Calculated properties

| Compound | Case | Theory | Remark | Decadic logarithm of the maximum rate coefficient in s⁻¹ at 300 °C in 100 Pa of N2 |
|---|---|---|---|---|
| the gas-phase reaction Rh(CH2CHCH2)(CO)2 → Rh(CH2CHCH2)(CO) + CO | - | a collision-limit estimate on r2SCAN-D4//PBE0-D3(BJ) with Lindemann falloff | not checked against measurements | -1.3 |
| gas-phase reaction SiI3N(CH3)2 → SiI2N(CH3)2 + I | - | a collision-limit estimate on PBE0-D3(BJ) with Lindemann falloff | not checked against measurements | -7.9 |
| gas-phase reaction ZrCp2Cl2 → ZrCpCl2 + Cp | - | a collision-limit estimate on r2SCAN-D4//PBE0-D3(BJ) with Lindemann falloff | not checked against measurements | -10.7 |
| the gas-phase reaction CH3CHCH2 → CH2CH + CH3 | - | a collision-limit estimate on ωB97M-V//PBE0-D3(BJ) with Lindemann falloff | not checked against measurements | -20.2 |
| gas-phase reaction Rh(cod)Cp → RhCp + cod | cod: 1,5-cyclooctadiene | a collision-limit estimate on r2SCAN-D4//PBE0-D3(BJ) with Lindemann falloff | not checked against measurements; the products need a change of spin | -14.4 |
| the gas-phase reaction CH3 → CH2 + H | - | a collision-limit estimate on CCSD(T)//PBE0-D3(BJ) with Lindemann falloff | not checked against measurements | -30.3 |
| gas-phase reaction RuCl2(CO)3 → RuCl(CO)3 + Cl | - | a collision-limit estimate on PBE0-D3(BJ) with Lindemann falloff | not checked against measurements | -9.5 |
| gas-phase reaction HMe-amd → CH3NC(CH3)NH + CH3 | HMe-amd: N,N'-dimethylacetamidine | a collision-limit estimate on r2SCAN-D4//PBE0-D3(BJ) with Lindemann falloff | not checked against measurements | -8.6 |
| gas-phase reaction CH3N(CH3)CCH → CH3NCCH + CH3 | - | a collision-limit estimate on ωB97M-V//PBE0-D3(BJ) with Lindemann falloff | not checked against measurements | -6.6 |
| gas-phase reaction AlH2(hfac) → AlH2 + hfac | hfac: hexafluoroacetylacetonate | a collision-limit estimate on PBE0-D3(BJ) with Lindemann falloff | not checked against measurements | -30.8 |
| the gas-phase reaction Zn(C2H5)(acac) → Zn(C2H5) + acac | acac: acetylacetonate | a collision-limit estimate on r2SCAN-D4//PBE0-D3(BJ) with Lindemann falloff | not checked against measurements | -15.7 |
| gas-phase reaction CH3C(CH2)CH3 → CH3CCH2 + CH3 | - | a collision-limit estimate on ωB97M-V//PBE0-D3(BJ) with Lindemann falloff | not checked against measurements | -18.6 |
| gas-phase reaction N(CH3)3 → N(CH3)2 + CH3 | - | a collision-limit estimate on CCSD(T)//PBE0-D3(BJ) with Lindemann falloff | not checked against measurements | -10.0 |
| gas-phase reaction BH2Br → BH2 + Br | - | a collision-limit estimate on ωB97M-V//PBE0-D3(BJ) with Lindemann falloff | not checked against measurements | -28.3 |
| gas-phase reaction Pt(CH2CHCH2)2 → PtH(CH2CHCH2) + CH2CCH2 | - | transition-state theory on r2SCAN-D4//PBE0-D3(BJ) with Lindemann falloff | the same calculation in ωB97M-V missed its lab check on main-group rates; the saddle lies below the separated products; a bond opens before this saddle, over an unknown barrier | -4.4 |
| gas-phase reaction Al(N(CH3)2)Cl2 → Al(N(CH3)2)Cl + Cl | - | a collision-limit estimate on PBE0-D3(BJ) with Lindemann falloff | not checked against measurements | -26.7 |
| gas-phase reaction AlH2(CH3CH(CH3)O) → AlH(CH3CH(CH3)O) + H | - | a collision-limit estimate on CCSD(T)//PBE0-D3(BJ) with Lindemann falloff | not checked against measurements | -15.6 |
| gas-phase reaction SiBr3CH3 → SiBr3 + CH3 | - | a collision-limit estimate on PBE0-D3(BJ) with Lindemann falloff | not checked against measurements | -14.4 |
| gas-phase reaction Cu(iPr-amd) → Cu + iPr-amd | iPr-amd: N,N'-diisopropylacetamidinate | a collision-limit estimate on ωB97M(2)//PBE0-D3(BJ) with Lindemann falloff | not checked against measurements | -9.0 |
| the gas-phase reaction Al(N(CH3)2)2Cp → Al(N(CH3)2)(CH3N)Cp + CH3 | - | a collision-limit estimate on CCSD(T)//PBE0-D3(BJ) with Lindemann falloff | not checked against measurements | -11.9 |
| gas-phase reaction SiBr3I → SiBr3 + I | - | a collision-limit estimate on CCSD(T)//PBE0-D3(BJ) with Lindemann falloff | not checked against measurements | -10.5 |
| gas-phase reaction CH3CH(CH3)NHCCH → CH3CHNHCCH + CH3 | - | a collision-limit estimate on CCSD(T)//PBE0-D3(BJ) with Lindemann falloff | not checked against measurements | -12.5 |